r2SCAN+rVV10 predicts that In$_{0.5}$Hf$_{0.26}$Zr$_{0.24}$O$_x$ glass (remark: a learned potential made the glass) has an electronic dielectric constant of 4.43 and a static dielectric constant of 20.5.